First-principles data

We ran rev-vdW-DF2 on SiCl3 on the Ni-terminated (100) surface of δ-Ni2Si (axes b < a < c) bearing 2.9 PF3 species per nm² (surface cell area 1.05 nm²) and found that its shortest adsorbate-to-substrate Cl–Ni bond distance is 2.31 Å, its shortest adsorbate-to-substrate Si–Ni bond distance is 2.18 Å and its length of the longest Cl-Si bond within the adsorbed species is 2.19 Å.